| Formula | System | Functional | Remark | Transition-state Bader charge of the reacting Zr atom [e] | Transition-state Bader charge of the reacting F atom [e] | Transition-state Bader charge of the reacting H atom [e] | Transition-state Bader charge of the reacting I atom [e] |
|---|---|---|---|---|---|---|---|
| fluorinated monoclinic ZrO2(-111), with 18.0 F per nm² | ligand transfer F* + HI → I* + HF, which hands I to a top Zr atom (originally bonded to 5 F and 3 O), 1.33 nm² cell | r2SCAN+rVV10 | the starting site has a lower form; the surface is metastable, as it has a lower form | 2.72 | -0.74 | 0.76 | -0.51 |